DFT results

DFT (PBEsol) run on Co2Si (Pnma), random vacancies on the Co sublattice, 6.2 per 100 lattice sites, i.e. 9% of the Co sublattice, ferromagnetic initialization finished: typical Si–Si NN distance = 2.96 Å, typical separation of Si from its nearest Co neighbour = 2.25 Å, typical Co–Co NN distance = 2.43 Å
DFT (PBEsol) run on Ti36Si24C40 in amorphous form, quenched from the melt (remark: some light atoms bonded to each other; not fully relaxed; a learned potential made the glass) finished: typical spacing between each silicon atom and the closest other silicon atom = 2.43 Å, typical Si-to-nearest-Ti distance = 2.57 Å, typical Si-to-nearest-C distance = 1.91 Å, typical spacing between each titanium atom and the closest other titanium atom = 2.86 Å, typical Ti-to-nearest-C distance = 2.08 Å, typical spacing between each carbon atom and the closest other carbon atom = 1.46 Å